DFT results

1. Pd2HfGe2 [I4/mmm]: mBEEF density of states N(E) averaged over approximately EF ± 0.2 eV 0.441 states/eV per atom
2. tetragonal AlScZr2 [I-4m2]: HSE06 volume 21.2 Å³ per atom